Computed values

Calculations on V$_{2}$Si$_{2}$O$_{7}$ (No. 2) with Boltzmann equation in the hybrid HSE06 (remark: without scattering by spins) yield a HSE06 Boltzmann-transport lattice thermal conductivity anisotropy (highest/lowest direction) at 300 K of 1.05, a smallest principal value of the HSE06 BTE lattice thermal conductivity tensor at 300 K of 6.20 W m⁻¹ K⁻¹ and an average lattice thermal conductivity at 300 K (HSE06) of 6.4 W m⁻¹ K⁻¹.
With Boltzmann equation in the hybrid HSE06, we obtain for V$_{2}$CaO$_{5}$ (No. 59) (remark: without scattering by spins) a HSE06 Boltzmann-transport lattice thermal conductivity anisotropy (highest/lowest direction) at 300 K of 1.94, a smallest principal value of the HSE06 BTE lattice thermal conductivity tensor at 300 K of 3.59 W m⁻¹ K⁻¹, an average lattice thermal conductivity at 300 K from the Boltzmann transport equation (HSE06) of 5.48 W m⁻¹ K⁻¹ and a κ$_{l}$,avg (HSE06, T = 300 K, grain size 50 nm) of 4 W m⁻¹ K⁻¹.
With Boltzmann equation in the hybrid HSE06, we obtain for CoSnB$_{2}$O$_{6}$ (No. 148) (remark: without scattering by spins) a HSE06 Boltzmann-transport lattice thermal conductivity anisotropy (highest/lowest direction) at 300 K of 1.36, a smallest principal value of the HSE06 BTE lattice thermal conductivity tensor at 300 K of 10.84 W m⁻¹ K⁻¹ and an average lattice thermal conductivity at 300 K (HSE06) of 13.47 W m⁻¹ K⁻¹.
Calculations on OsHo$_{3}$O$_{7}$ (No. 20) with Boltzmann equation in the hybrid HSE06 (remark: without scattering by spins) yield a HSE06 Boltzmann-transport lattice thermal conductivity anisotropy (highest/lowest direction) at 300 K of 1.55, a smallest principal value of the HSE06 BTE lattice thermal conductivity tensor at 300 K of 1.99 W m⁻¹ K⁻¹ and an average lattice thermal conductivity at 300 K (HSE06) of 2.38 W m⁻¹ K⁻¹.